Calculated properties

r²SCAN+rVV10 predicts that Eu(NH<sub>3</sub>)<sub>2</sub>Br<sub>2</sub> [C2/m] has a m<sub>e</sub>* of 0.40 m0. r²SCAN predicts that ScMgAg3 [Cmcm] has a DOS(E<sub>F</sub>) of 0.51 per eV per atom. r²SCAN+rVV10 gives C<sub>14</sub>H<sub>13</sub>BrN<sub>2</sub>OS [P-1] a 2p-projected electron count per N site in the occupied bands of 3.6, a VBM-referenced center of mass of the occupied N 2p partial DOS of -6.03 eV, a 3p-projected electron count per S site in the occupied bands of 4.4, a VBM-referenced center of mass of the occupied S 3p partial DOS of -1.29 eV, a 4p-projected electron count per Br site in the occupied bands of 5.0 and a VBM-referenced center of mass of the occupied Br 4p partial DOS of -2.38 eV. r²SCAN predicts that LaSnGe [Cmcm] has a DOS at the Fermi level (SOC included) of 0.46 per eV per atom.